Calculations on aluminum substituted on a Ti site at the CSL interface between C54-type TiSi2(001) and N-terminated wurtzite AlN(000-1) (lowest-energy site, 1 solute per 0.79 nm², 4:9 surface-cell match, 0.1° rotation, AlN strained 2.5% and 1.9%, a < b < c setting) with DFT-r2SCAN (remark: an idealized interface, with no sites tried inside the AlN) yield a d_min(Al-N) at the Al solute of 1.93 angstrom, a d_min(Al-Si) at the Al solute of 2.49 angstrom, a Q_Bader(Al solute) of 1.89 e and a Voronoi cell volume of the Al solute of 14.7 Å³. With DFT-r2SCAN, we obtain for Al substituting for Si at the coincidence interface of Si-terminated CoSi2(111) with N-terminated WC-type TaN(0001) (most stable site, one solute atom per 0.86 nm², matched at 7:12 surface cells, rotated by 10.9°, TaN strained by -2.2% and -2.2%) (remark: an idealized interface, with no sites tried inside the TaN; a lower structure may exist; the clean interface may be only metastable) a d_min(Al-N) at the Al solute of 1.83 angstrom, a d_min(Al-Co) at the Al solute of 2.31 angstrom, a Q_Bader(Al solute) of 2.42 e, a Hirshfeld magnetic moment on the Al solute atom of 0.00 μB and a Voronoi cell volume of the Al solute of 10.2 Å³.